crystal, case, method, mean Mo-H bond length between added atoms and the substrate [Å]
(211) surface of body-centered cubic molybdenum with 8.2 hydrogen atoms per square nanometer randomly deposited and then annealed, "mean of 2 samples, 146 Å² surface cell", r²SCAN, 1.93